{"compound": "L21 ScCu₂Al", "system": "at the lattice parameters of ScCu₂Ga", "method": "DFT (PBEsol)", "mean distance to the nearest neighbour [Å]": 2.642, "mean distance from the Al site to its 8 nearest neighbours [Å]": 2.642}
{"compound": "HfTaC₂ (hafnium tantalum carbide)", "space_group": "#129", "system": "at the lattice parameters of HfZrC₂", "method": "DFT (PBEsol)", "mean distance to the nearest neighbour [Å]": 2.272, "mean distance from the Ta site to its 6 nearest neighbours [Å]": 2.300}
{"compound": "In₂AlNP₂", "space_group": "#44", "system": "at the lattice parameters of Ga₂AlNP₂", "method": "DFT (PBEsol)", "mean distance to the nearest neighbour [Å]": 2.151, "mean distance from the In site to its 4 nearest neighbours [Å]": 2.305}
{"compound": "SrAg₂Ge₂ (strontium silver germanide)", "space_group": "#139", "system": "at the lattice parameters of SrAg₂Si₂", "method": "DFT (PBEsol)", "mean distance to the nearest neighbour [Å]": 2.649, "mean distance from the Ge site to its 5 nearest neighbours [Å]": 2.544}
{"compound": "LiPGeO₄", "space_group": "#82", "system": "at the lattice parameters of LiBGeO₄", "method": "DFT (PBEsol)", "mean distance to the nearest neighbour [Å]": 1.634, "mean distance from the P site to its 4 nearest neighbours [Å]": 1.528}
{"compound": "Sc₃GaN₄ (scandium gallium nitride)", "space_group": "#166", "system": "at the lattice parameters of Sc₃InN₄", "method": "DFT (PBEsol)", "mean distance to the nearest neighbour [Å]": 2.252, "mean distance from the Ga site to its 6 nearest neighbours [Å]": 2.217}
{"compound": "rock-salt HfC", "space_group": "Fm-3m", "system": "+4.5% shear strain between [001] and [110]", "method": "DFT (PBEsol)", "mean distance to the nearest neighbour [Å]": 2.304, "shortest distance from Hf to its first shell of neighbours [Å]": 2.304, "longest distance from Hf to its first shell of neighbours [Å]": 2.304}
{"compound": "InAl₂As₃ (indium aluminum arsenide)", "space_group": "#156", "system": "at the lattice parameters of InAl₂Sb₃", "method": "DFT (PBEsol)", "mean distance to the nearest neighbour [Å]": 2.668, "mean distance from the As site to its 4 nearest neighbours [Å]": 2.722}